{"formula": "Co", "sg": "P63/mmc", "case": "ledge along [-12-10] characteristic of vicinal planes tilted towards (0001) from the (10-11) face, (10-12) vicinal slab, no reconstruction, step height 1 layer, terrace width 5.5 Å, short first interlayer spacing on the terrace, lowest-energy step-edge termination (PBEsol), minimum coordination number 7 at Co", "xc": "RPBE on rescaled PBEsol geometries", "remark": "such dipoles came out smaller than the few measured ones", "step dipole moment per period (positive if it lowers the work function) [D]": 0.125}